Simulation summary

ordered GaAs0.5Sb0.5 (space group P3m1, #156), antimony-site germanium, on 1 of 9 sublattice sites
functional: optB86b-vdW
remark: doubtful: it includes the strain energy of another functional's geometry
substitution energy: 0.28 eV

CdZn2S2Se (space group P3m1), Al substituting for Zn (next to 3 S and 1 Se), 1 in 8
functional: DFT-PBE
remark: doubtful: it includes the strain energy of another functional's geometry
substitution energy: 0.65 eV

IrCo2NiAl4 (space group P4/mmm, #123), nickel-site palladium, on 1 of 4 sublattice sites
functional: PET-OMat-S (machine-learned potential)
substitution energy: -0.25 eV

MnS (space group R-3m), Cd substituting for Mn, 1 in 14
functional: optB88-vdW
remark: doubtful: it includes the strain energy of another functional's geometry
substitution energy: 0.32 eV